Computed values

Cr2GeO6 (Pnma), (110) surface
functional: DFT (r2SCAN)
E<sub>surf</sub>: 0.7 J/m2

La<sub>2</sub>BiN (R-3m)
functional: r²SCAN+rVV10
rigidity modulus: 16 GPa
elastic modulus: 45 GPa

Rb<sub>15</sub>LiAg<sub>8</sub>Tb<sub>8</sub>Cl<sub>48</sub> (R3m), no spin
functional: r²SCAN+rVV10
remark: 4f levels left out
theoretical E<sub>gap</sub>: 4.0 eV

Sr<sub>3</sub>Y<sub>8</sub>MnF<sub>32</sub> (Pm)
functional: r²SCAN0
atomic volume: 13 Å³ per atom

YPt<sub>2</sub>Sn (10-11) (P6<sub>3</sub>/mmc)
functional: DFT (r2SCAN)
electron work function: 3.4 eV

Mg<sub>2</sub>ZnO<sub>3</sub> (P2<sub>1</sub>/m)
functional: r²SCAN+rVV10
ΔE<sub>f</sub>: -2.5 eV/atom

Sn2GeS6 (P-31m)
functional: G0W0 from r²SCAN
theoretical QP gap at the G0W0 level: 2.33 eV

MgReCN (P63mc)
functional: r²SCAN+rVV10
atomic volume: 10 Å³ per atom

InNbMoO<sub>7</sub> (0001) (P-3)
functional: r²SCAN+rVV10
ionisation potential from a semi-local functional: 9.24 eV
semilocal EA: 5.75 eV

Th<sub>3</sub>Ni<sub>13</sub>B<sub>2</sub> (P6/mmm)
functional: DFT (r2SCAN)
atomic volume: 13 Å³ per atom

RbNa2LiSc4O8 (R3m), (11-20) surface
functional: HSE06, as a correction to r²SCAN
depth of the HSE06 conduction band minimum below the vacuum level: 0.04 eV
ionisation energy (IE) of the most stable crystal face calculated with HSE06: 4.25 eV

PdHf8As4Te8 (R-3m)
functional: DFT (r2SCAN)
ΔE<sub>f</sub>: -1.0 eV/atom

BiAuO2 (P-1)
functional: DFT (r2SCAN)
ρ: 9.58 g/cc
cohesive energy per atom: 3.62 eV/atom

MnIn<sub>14</sub>TcO<sub>24</sub> (P-1)
functional: DFT (r2SCAN)
atomic volume: 13 Å³ per atom

LiGeSi<sub>7</sub> (P-43m)
functional: hybrid DFT (HSE06)
magnetic moment per atom: 0.0 μ_B/atom

Ti<sub>3</sub>PdPt<sub>3</sub>AlGe<sub>4</sub> (R3m)
functional: DFT (r2SCAN)
magnetic moment per atom: 0.0 μ_B/atom